DFT results

SrH2 (Fm-3m), (111) surface plane by r2SCAN meta-GGA -> valence band maximum below the vacuum level 4.25 eV